Simulation summary

calcium bismuth oxide CaBiO3 (R3, #146) / DFT-r2SCAN (remark: without LO-TO splitting) / maximum zone-center phonon frequency (no LO-TO splitting): 591 cm^-1
YBi2O4Cl (P4/mmm, #123) / DFT-r2SCAN (remark: without LO-TO splitting) / maximum zone-center phonon frequency (no LO-TO splitting): 549 cm^-1
calcium aluminum tungsten oxide Ca4Al6WO16 (I-4, #82) / DFT-r2SCAN (remark: without LO-TO splitting) / maximum zone-center phonon frequency (no LO-TO splitting): 969 cm^-1
ZrSb(PO4)3 (R3c) / DFT-r2SCAN (remark: has imaginary modes; without LO-TO splitting) / maximum zone-center phonon frequency (no LO-TO splitting): 1292 cm^-1
Ba2NH (R-3m) / DFT-r2SCAN (remark: without LO-TO splitting) / maximum zone-center phonon frequency (no LO-TO splitting): 670 cm^-1
A15 Zr3Au (Pm-3n, #223) / DFT-r2SCAN (remark: without LO-TO splitting) / maximum zone-center phonon frequency (no LO-TO splitting): 234 cm^-1
iron chromium vanadium oxide FeCrV4O12 (C2, #5) / r2SCAN+U (remark: without LO-TO splitting) / maximum zone-center phonon frequency (no LO-TO splitting): 909 cm^-1
GaSnS2 (I4/mcm) / DFT-r2SCAN (remark: has imaginary modes; without LO-TO splitting) / maximum zone-center phonon frequency (no LO-TO splitting): 373 cm^-1
rhodium cobalt antimonide Rh2CoSb (I4/mmm, #139) / DFT-r2SCAN (remark: has imaginary modes; without LO-TO splitting) / maximum zone-center phonon frequency (no LO-TO splitting): 224 cm^-1
rhombohedral KIO3 (R3m, #160) / DFT-r2SCAN (remark: without LO-TO splitting) / maximum zone-center phonon frequency (no LO-TO splitting): 746 cm^-1
NiVSbO6 (P-31c, #163) / r2SCAN+U (remark: has imaginary modes; without LO-TO splitting) / maximum zone-center phonon frequency (no LO-TO splitting): 709 cm^-1
gold hafnium fluoride AuHfF6 (I4/mmm, #139) / DFT-r2SCAN (remark: has imaginary modes; without LO-TO splitting) / maximum zone-center phonon frequency (no LO-TO splitting): 656 cm^-1
CsSbClF3 (I-42m, #121) / DFT-r2SCAN (remark: without LO-TO splitting) / maximum zone-center phonon frequency (no LO-TO splitting): 560 cm^-1
La2O (P4/mmm) / DFT-r2SCAN (remark: without LO-TO splitting) / maximum zone-center phonon frequency (no LO-TO splitting): 283 cm^-1
Al2SiO5 (Pnnm) / DFT-r2SCAN (remark: without LO-TO splitting) / maximum zone-center phonon frequency (no LO-TO splitting): 1115 cm^-1
Mg2GeS4 (Pnma, #62) / DFT-r2SCAN (remark: without LO-TO splitting) / maximum zone-center phonon frequency (no LO-TO splitting): 430 cm^-1
Ba3Ca3As4P2 (P-62m, #189) / r2SCAN+rVV10 (remark: without LO-TO splitting) / maximum zone-center phonon frequency (no LO-TO splitting): 300 cm^-1
CuSbF7 (Imma, #74) / DFT-r2SCAN (remark: without LO-TO splitting) / maximum zone-center phonon frequency (no LO-TO splitting): 707 cm^-1
sodium gadolinium chloride NaGdCl4 (P-1, #2) / r2SCAN+rVV10 (remark: without LO-TO splitting) / maximum zone-center phonon frequency (no LO-TO splitting): 275 cm^-1
barium zinc fluoride Ba2ZnF6 (Cmce, #64) / DFT-r2SCAN (remark: without LO-TO splitting) / maximum zone-center phonon frequency (no LO-TO splitting): 477 cm^-1
Zr2S3 (C2/m) / DFT-r2SCAN (remark: has imaginary modes; without LO-TO splitting) / maximum zone-center phonon frequency (no LO-TO splitting): 380 cm^-1
spinel ZnCr2S4 / PBEsol+U (remark: without LO-TO splitting) / maximum zone-center phonon frequency (no LO-TO splitting): 379 cm^-1
Cd2OS (Cmc2_1, #36) / DFT-r2SCAN (remark: without LO-TO splitting) / maximum zone-center phonon frequency (no LO-TO splitting): 466 cm^-1
SrBiS2F (P4/nmm, #129) / r2SCAN+rVV10 (remark: has imaginary modes; without LO-TO splitting) / maximum zone-center phonon frequency (no LO-TO splitting): 381 cm^-1